DFT results

- α-cristobalite SiO2(101) with 4.9 single silanols per nm², O atom (in C10H10LaO3; bonded to O and C; one of 2 alike) of the adsorbed product of the step O-La(C5H5)2* + O3 → O-La(C5H5)(C5H5O3)* (earlier: LaCp3 binds at O-H and loses Cp as CpH), coverage 0.61 per nm²: HSE06 ΔSCF on r2SCAN+rVV10 geometries (remark: its lab check passed, but had no case like this; the product may have lower forms; less sure, as electrons probably drifted into a level that the hole pulls down) BE(O 1s) relative to E_vac of the surface prior to adsorption (single-line experimental calibration) 538.60 eV, ΔBE(O 1s) vs. the substrate peak 0.65 eV
- cyclic surface species [CH(SiI₃)CHCHCHCH] on the Si termination of Mo₅Si₃(110): detailed balance with unit sticking on rev-vdW-DF2 (remark: this method missed its lab check on binding energies; some starts fell apart, so it may be short-lived) log10(k_d/s⁻¹) for desorption at 200 °C 0.8, log10(k_d/s⁻¹) for desorption at 300 °C 4.2, log10(k_d/s⁻¹) for desorption at 400 °C 6.5
- bare Ir(111), ordered monolayer of the phosphonic acid C11H26NO3P (R-PO(OH)2 → RPO3H* + ½ H2, R = 11-aminoundecyl), 5.24 molecules per nm², 1 per cell: optB88-vdW on rev-vdW-DF2 geometries (remark: this kind of calculation missed its lab check; such changes were mostly too negative; noisy by about 0.05 eV) coating-induced work function change -2.98 eV
- amorphous mixed oxide of indium, gallium and zinc in the atomic proportions 3:2:1, O atom (of a hydroxyl; neighbours Zn at 2.05 Å (which has 5 O), In at 2.16 Å (6 O), In at 2.63 Å (6 O); H at 0.975 Å; 0.97 Å from the defect) at interstitial H (charge +1; as a hydroxyl; nearest metals Zn at 2.4 Å, Ga at 2.5 Å, In at 2.6 Å, In at 2.9 Å and Ga at 3.0 Å): r2SCAN with half a core hole (remark: such values missed their lab check; a learned potential made the glass) ΔE_onset (O K-edge XAS, relative to the same atom without the defect) 1.81 eV, ΔE_centroid (O K-edge XAS, relative to the same atom without the defect) 1.38 eV
- MoF₅* → MoF₄* + F* on Mo-precovered, Si-terminated Mo₃Si(110) (17.7 Mo/nm²), 1.35 nm² cell: harmonic transition-state theory on optB88-vdW//rev-vdW-DF2 (remark: the same calculation in rev-vdW-DF2 missed its lab check on clean surfaces' barriers; may be too fast, as any rise to the separated fragments isn't counted; further bonds break past the saddle) log₁₀ of the surface reaction probability per collision from the gas phase at 300 °C 0.0
- Ta₃N₅ (tritantalum pentanitride) (Cmcm), Pb-on-Ta substitution, on the 8f site with 6 N neighbours at a mean 2.09 Å: HSE06 (remark: a charge may not be stable; not checked against measurements) q_min (lowest stable charge state) -3 e
- H-covered InN(0001̄) surface, reaction SiH2(g) + H* → SiH3* (insertion in a surface bond) at a surface N atom, H on three top atoms in four, 1.30 nm² cell: r2SCAN+rVV10 Bader net atomic charge on the reacting N atom, transition state -1.60 e, Bader net atomic charge on the reacting H atom, transition state -0.04 e, Bader net atomic charge on the reacting Si atom, transition state 1.88 e
- zinc-blende indium monophosphide (F4̄3m), Sb-on-In substitution, net spin 0 μB at charge +2 and 1 μB at charge +1: HISS (remark: such values missed their lab check) free-to-bound emission linewidth at 0 K (electron capture in charge state +2) 0.21 eV, 0 K emission peak width (FWHM) for capture of a VBM hole by the +1 charge state 0.21 eV